First-principles data

With r²SCAN, we obtain for Ho2Cu(SO4)2(TeO3)2 (space group P-1) an elastic stiffness constant C11 of 134 GPa, an elastic stiffness constant C12 of 26.7 GPa, an elastic stiffness constant C13 of 42.9 GPa, an elastic stiffness constant C22 of 113 GPa, an elastic stiffness constant C23 of 42.0 GPa and an elastic stiffness constant C33 of 91.6 GPa.
With r²SCAN, we obtain for CaMg5Zn2 (space group Immm) an elastic stiffness constant C44 of 35.0 GPa, an elastic stiffness constant C55 of 39.5 GPa and an elastic stiffness constant C66 of 39.6 GPa.
With r2SCAN+U, we obtain for Ba2LaMoO6 (space group C2/m) an elastic stiffness constant C11 of 206 GPa, an elastic stiffness constant C12 of 74.4 GPa, an elastic stiffness constant C13 of 103 GPa, an elastic stiffness constant C22 of 200 GPa, an elastic stiffness constant C23 of 100 GPa and an elastic stiffness constant C33 of 194 GPa.
Calculations on C11H20N2O3 (space group P1) with r2SCAN+rVV10 yield an elastic stiffness constant C24 of 0.6 GPa, an elastic stiffness constant C25 of 0.4 GPa, an elastic stiffness constant C26 of 1.1 GPa, an elastic stiffness constant C34 of 2.2 GPa, an elastic stiffness constant C35 of -0.2 GPa and an elastic stiffness constant C36 of 0.7 GPa.
Calculations on NaP5 (space group Pnma) with r²SCAN yield an elastic stiffness constant C44 of 13.0 GPa, an elastic stiffness constant C55 of 21.2 GPa and an elastic stiffness constant C66 of 24.5 GPa.
Calculations on SbAs3Te6 (space group P21/m) with r2SCAN+rVV10 yield an elastic stiffness constant C11 of 38.0 GPa, an elastic stiffness constant C12 of 18.6 GPa, an elastic stiffness constant C13 of 20.5 GPa, an elastic stiffness constant C22 of 75.4 GPa, an elastic stiffness constant C23 of 12.5 GPa and an elastic stiffness constant C33 of 25.8 GPa.
Calculations on C2H8Cl6CuNZr (space group P21/c) with r2SCAN+rVV10 yield an elastic stiffness constant C44 of 7.6 GPa, an elastic stiffness constant C55 of 10.6 GPa, an elastic stiffness constant C66 of 9.3 GPa, an elastic stiffness constant C15 of 0.7 GPa, an elastic stiffness constant C25 of -2.0 GPa and an elastic stiffness constant C35 of -1.2 GPa.
Calculations on SrCaB5O9Cl·H2O (space group P1) with r²SCAN yield an elastic stiffness constant C45 of -2.5 GPa, an elastic stiffness constant C46 of -5.2 GPa and an elastic stiffness constant C56 of 7.7 GPa.
Calculations on Ag3Zn4 (space group Immm) with r²SCAN yield an elastic stiffness constant C11 of 132 GPa, an elastic stiffness constant C12 of 105 GPa, an elastic stiffness constant C13 of 85.1 GPa, an elastic stiffness constant C22 of 101 GPa, an elastic stiffness constant C23 of 107 GPa and an elastic stiffness constant C33 of 131 GPa.
Calculations on Sr2Sn(OH)8 (space group P21/c) with r2SCAN+rVV10 yield an elastic stiffness constant C11 of 81.6 GPa, an elastic stiffness constant C12 of 60.3 GPa, an elastic stiffness constant C13 of 41.2 GPa, an elastic stiffness constant C22 of 74.7 GPa, an elastic stiffness constant C23 of 45.4 GPa and an elastic stiffness constant C33 of 87.8 GPa.
With r2SCAN+rVV10, we obtain for Sr4Pt (space group Cmce) an elastic stiffness constant C44 of 6.2 GPa, an elastic stiffness constant C55 of 11.0 GPa and an elastic stiffness constant C66 of 7.5 GPa.
With r²SCAN, we obtain for SrRh3Si2 (space group Imma) an elastic stiffness constant C44 of 93.7 GPa, an elastic stiffness constant C55 of 81.9 GPa and an elastic stiffness constant C66 of 73.8 GPa.